TASK run on an O vacancy near the interface of amorphous HfO2 on amorphous SiO2, 0.8 Å into the amorphous SiO2 from interface 1 (remark: one site in one model; shallow levels aren't counted; a nearby site is lower; a lower state of another sort isn't counted) finished: stable charge with the Fermi level at the VBM of amorphous HfO2 = 2 e, stable charge with the Fermi level at the CBM of amorphous HfO2 = 0.00 e